compound; system; theory; remark; energy of mixing from Al2TeSe and Ga2TeSe as such sheets [meV/atom]
AlGa5Se3Te3; 2D form; PET-OMAD-S (machine-learned potential); doubtful: the cell and its end members may not have kept one structure; 7.006